Crystal & Space group & Theory & Result \\
\hline
AgZnGa$_2$ intermetallic & Pmna & r²SCAN & Ga 4p orbital occupancy per atom 2.4; normalized first moment of the occupied Ga 4p projected density of states about E$_F$ -3.95 eV \\
La2In8Sn & P4/mmm & r²SCAN & La 5d orbital occupancy per atom 2.5; normalized first moment of the occupied La 5d projected density of states about E$_F$ -2.17 eV; La 4f orbital occupancy per atom 0.1; normalized first moment of the occupied La 4f projected density of states about E$_F$ -1.23 eV; In 5s orbital occupancy per atom 1.2; normalized first moment of the occupied In 5s projected density of states about E$_F$ -5.06 eV \\
C3H7N3O5 & C2/c & r2SCAN+rVV10 & C 2p orbital occupancy per atom 1.8; band center ε_2p − E$_{VBM}$ of occupied C states -6.39 eV; H 1s orbital occupancy per atom 0.4; band center ε_1s − E$_{VBM}$ of occupied H states -6.87 eV; O 2p orbital occupancy per atom 4.8; band center ε_2p − E$_{VBM}$ of occupied O states -2.67 eV \\
rubidium lithium zinc hydride RbLiZnH$_4$ & P2$_1$/m & r²SCAN & Rb 4p orbital occupancy per atom 6.0; band center ε_4p − E$_{VBM}$ of occupied Rb states -10.02 eV; Zn 3d orbital occupancy per atom 10; band center ε_3d − E$_{VBM}$ of occupied Zn states -5.15 eV; H 1s orbital occupancy per atom 1.6; band center ε_1s − E$_{VBM}$ of occupied H states -1.66 eV \\
yttrium palladium silicide Y$_2$Pd$_2$Si & C2/c & r²SCAN & Y 4d orbital occupancy per atom 2.0; normalized first moment of the occupied Y 4d projected density of states about E$_F$ -2.44 eV; Pd 4d orbital occupancy per atom 9.3; normalized first moment of the occupied Pd 4d projected density of states about E$_F$ -3.62 eV; Si 3p orbital occupancy per atom 3.2; normalized first moment of the occupied Si 3p projected density of states about E$_F$ -2.87 eV \\
V2FeRuAs2 & Pm & r²SCAN & As 4s orbital occupancy per atom 1.6; band center ε_4s − E$_{VBM}$ of occupied As states -11.96 eV; As 4p orbital occupancy per atom 3.7; band center ε_4p − E$_{VBM}$ of occupied As states -4.29 eV \\
strontium platinum gold antimonide Sr$_2$Pt$_4$AuSb$_3$ & P$\bar{4}$m2 & r²SCAN & Pt 5d orbital occupancy per atom 9.2; normalized first moment of the occupied Pt 5d projected density of states about E$_F$ -3.38 eV; Au 5d orbital occupancy per atom 9.8; normalized first moment of the occupied Au 5d projected density of states about E$_F$ -4.29 eV; Sb 5s orbital occupancy per atom 1.7; normalized first moment of the occupied Sb 5s projected density of states about E$_F$ -10.15 eV \\
AlSeCl & C2/m & r2SCAN+rVV10 & Al 3p orbital occupancy per atom 1.6; Se 4p orbital occupancy per atom 4.5; band center ε_4p − E$_{VBM}$ of occupied Se states -1.85 eV; Cl 3p orbital occupancy per atom 5.5; band center ε_3p − E$_{VBM}$ of occupied Cl states -2.18 eV \\
PuPtIn intermetallic & P$\bar{6}$2m & r²SCAN & In 5s orbital occupancy per atom 1.0; normalized first moment of the occupied In 5s projected density of states about E$_F$ -5.90 eV; In 5p orbital occupancy per atom 1.9; normalized first moment of the occupied In 5p projected density of states about E$_F$ -2.85 eV \\
C$_{13}$H$_{17}$NO$_3$ & Cc & r2SCAN+rVV10 & N 2p orbital occupancy per atom 3.8; band center ε_2p − E$_{VBM}$ of occupied N states -5.16 eV \\
beta-Cu$_5$O$_2$(SeO$_3$)$_2$Cl$_2$ & - & r2SCAN+U & O 2p orbital occupancy per atom 5.0; band center ε_2p − E$_{VBM}$ of occupied O states -3.46 eV \\
RbAgIrF6 & C2 & r²SCAN & Rb 4p orbital occupancy per atom 6.0; band center ε_4p − E$_{VBM}$ of occupied Rb states -9.32 eV; Ag 4d orbital occupancy per atom 9.9; band center ε_4d − E$_{VBM}$ of occupied Ag states -1.25 eV; Ir 5d orbital occupancy per atom 6.4; band center ε_5d − E$_{VBM}$ of occupied Ir states -3.24 eV \\
Cs2RbVBr6 & Fm-3m & r2SCAN+U+rVV10 & Cs 5p orbital occupancy per atom 6.0; band center ε_5p − E$_{VBM}$ of occupied Cs states -7.17 eV; Rb 4p orbital occupancy per atom 6.0; band center ε_4p − E$_{VBM}$ of occupied Rb states -9.49 eV; V 3d orbital occupancy per atom 3.4; band center ε_3d − E$_{VBM}$ of occupied V states -1.60 eV \\
Tl2Ba2Ca3Cu4O12 & I4/mmm & r2SCAN+U & Cu 3d orbital occupancy per atom 9.2; band center ε_3d − E$_{VBM}$ of occupied Cu states -4.12 eV; O 2p orbital occupancy per atom 5.1; band center ε_2p − E$_{VBM}$ of occupied O states -3.00 eV \\
Ca2FeNbO6 & P21/c & r2SCAN+U & Fe 3d orbital occupancy per atom 5.6; band center ε_3d − E$_{VBM}$ of occupied Fe states -5.55 eV; Nb 4d orbital occupancy per atom 2.6; band center ε_4d − E$_{VBM}$ of occupied Nb states -3.76 eV; O 2p orbital occupancy per atom 5.1; band center ε_2p − E$_{VBM}$ of occupied O states -2.26 eV \\
Y7Co4InGe12 & P4/m & r²SCAN & Y 4d orbital occupancy per atom 2.2; normalized first moment of the occupied Y 4d projected density of states about E$_F$ -2.74 eV; Co 3d orbital occupancy per atom 8.0; normalized first moment of the occupied Co 3d projected density of states about E$_F$ -1.74 eV; In 5s orbital occupancy per atom 1.1; normalized first moment of the occupied In 5s projected density of states about E$_F$ -6.12 eV \\
Ti5Bi2 & C2/m & r²SCAN & Ti 3d orbital occupancy per atom 3.0; normalized first moment of the occupied Ti 3d projected density of states about E$_F$ -1.30 eV; Bi 6s orbital occupancy per atom 1.6; normalized first moment of the occupied Bi 6s projected density of states about E$_F$ -11.97 eV; Bi 6p orbital occupancy per atom 3.7; normalized first moment of the occupied Bi 6p projected density of states about E$_F$ -3.86 eV \\
strontium platinum sulfide SrPt$_2$S$_3$ & P4$_1$2$_1$2 & r²SCAN & Pt 5d orbital occupancy per atom 8.7; band center ε_5d − E$_{VBM}$ of occupied Pt states -2.87 eV; S 3p orbital occupancy per atom 4.7; band center ε_3p − E$_{VBM}$ of occupied S states -3.49 eV \\
barium zinc germanide BaZnGe & P6$_3$/mmc & r²SCAN & Ba 5p orbital occupancy per atom 6.0; normalized first moment of the occupied Ba 5p projected density of states about E$_F$ -13.83 eV; Zn 3d orbital occupancy per atom 10; normalized first moment of the occupied Zn 3d projected density of states about E$_F$ -7.41 eV; Ge 4s orbital occupancy per atom 1.7; normalized first moment of the occupied Ge 4s projected density of states about E$_F$ -8.12 eV \\
MgAg$_2$Au intermetallic & P4/mmm & r²SCAN & Ag 4d orbital occupancy per atom 9.9; normalized first moment of the occupied Ag 4d projected density of states about E$_F$ -5.09 eV; Au 5d orbital occupancy per atom 9.8; normalized first moment of the occupied Au 5d projected density of states about E$_F$ -4.81 eV \\
Zr6PdBi2 & P-62m & r²SCAN & Zr 4d orbital occupancy per atom 3.1; normalized first moment of the occupied Zr 4d projected density of states about E$_F$ -1.63 eV; Pd 4d orbital occupancy per atom 9.0; normalized first moment of the occupied Pd 4d projected density of states about E$_F$ -4.22 eV; Bi 6s orbital occupancy per atom 1.6; normalized first moment of the occupied Bi 6s projected density of states about E$_F$ -11.77 eV \\
Ba$_2$Cd$_3$Bi$_4$ intermetallic & Cmce & r2SCAN+rVV10 & Bi 6p orbital occupancy per atom 4.3; normalized first moment of the occupied Bi 6p projected density of states about E$_F$ -2.00 eV \\
YZrRh intermetallic & P$\bar{6}$2m & r²SCAN & Y 4d orbital occupancy per atom 2.0; normalized first moment of the occupied Y 4d projected density of states about E$_F$ -1.88 eV; Zr 4d orbital occupancy per atom 3.0; normalized first moment of the occupied Zr 4d projected density of states about E$_F$ -1.90 eV; Rh 4d orbital occupancy per atom 8.3; normalized first moment of the occupied Rh 4d projected density of states about E$_F$ -2.81 eV \\
Pr2Ti3O8Cl2 & Pbcn & r²SCAN & Cl 3p orbital occupancy per atom 5.4; band center ε_3p − E$_{VBM}$ of occupied Cl states -1.50 eV \\
YMg5 & P-62m & r²SCAN & Y 4d orbital occupancy per atom 2.8; normalized first moment of the occupied Y 4d projected density of states about E$_F$ -1.32 eV \\
Mg3Rh2IrSn3 & P-62m & r²SCAN & Sn 5p orbital occupancy per atom 3.1; normalized first moment of the occupied Sn 5p projected density of states about E$_F$ -3.60 eV \\
C$_{11}$H$_{12}$Br$_2$N$_2$Pd & P$\bar{1}$ & r2SCAN+rVV10 & C 2p orbital occupancy per atom 2.7; band center ε_2p − E$_{VBM}$ of occupied C states -5.44 eV; Br 4p orbital occupancy per atom 5.5; band center ε_4p − E$_{VBM}$ of occupied Br states -1.57 eV \\
Cs$_2$Pu$_3$O$_8$(TeO$_3$)$_2$ & P$\bar{1}$ & r2SCAN+U & Cs 5p orbital occupancy per atom 5.9; band center ε_5p − E$_{VBM}$ of occupied Cs states -6.75 eV; Pu 6d orbital occupancy per atom 1.6; band center ε_6d − E$_{VBM}$ of occupied Pu states -3.74 eV; Pu 5f orbital occupancy per atom 4.8; band center ε_5f − E$_{VBM}$ of occupied Pu states -2.12 eV \\
calcium gallium germanide Ca$_6$GaGe$_2$ & Immm & r²SCAN & Ge 4p orbital occupancy per atom 4.0; normalized first moment of the occupied Ge 4p projected density of states about E$_F$ -1.65 eV \\
yttrium platinum germanide Y$_5$Pt$_2$Ge$_5$ & C2/m & r²SCAN & Y 4d orbital occupancy per atom 2.0; normalized first moment of the occupied Y 4d projected density of states about E$_F$ -2.59 eV; Pt 5d orbital occupancy per atom 9.0; normalized first moment of the occupied Pt 5d projected density of states about E$_F$ -3.81 eV; Ge 4s orbital occupancy per atom 1.4; normalized first moment of the occupied Ge 4s projected density of states about E$_F$ -8.54 eV \\
LaCo$_2$Al$_3$ intermetallic & Cmcm & r²SCAN & La 5d orbital occupancy per atom 2.4; normalized first moment of the occupied La 5d projected density of states about E$_F$ -2.21 eV; La 4f orbital occupancy per atom 0.2; normalized first moment of the occupied La 4f projected density of states about E$_F$ -1.59 eV; Co 3d orbital occupancy per atom 7.9; normalized first moment of the occupied Co 3d projected density of states about E$_F$ -2.30 eV \\
gold indium germanide AuIn$_6$Ge$_2$ & P$\bar{6}$2m & r²SCAN & Ge 4s orbital occupancy per atom 1.5; normalized first moment of the occupied Ge 4s projected density of states about E$_F$ -7.95 eV; Ge 4p orbital occupancy per atom 2.7; normalized first moment of the occupied Ge 4p projected density of states about E$_F$ -3.13 eV \\